crystal & system & functional & result \\
\hline
rhombohedral AlLaO3 & Ca incorporated on the Al sublattice (CaAl) & DD-RSH-CAM & shortest Ca–O separation, defect charge +1 2.11 Å; Ca displacement from the ideal lattice site, charge state +1 0.09 Å; shortest Ca–O separation, defect charge 0 2.11 Å; Ca displacement from the ideal lattice site, charge state 0 0.06 Å; shortest Ca–O separation, defect charge -1 2.12 Å; Ca displacement from the ideal lattice site, charge state -1 0.00 Å \\
Al5Y3O12 garnet & Ca incorporated on the Al sublattice (CaAl), substitutional site 16a, coordination number 6 with O ligands, mean bond length at the site 1.92 Å & hybrid DFT (HSE06) & shortest Ca–O separation, defect charge +1 2.19 Å; Ca displacement from the ideal lattice site, charge state +1 0.09 Å; shortest Ca–O separation, defect charge -1 2.21 Å; Ca displacement from the ideal lattice site, charge state -1 0.00 Å \\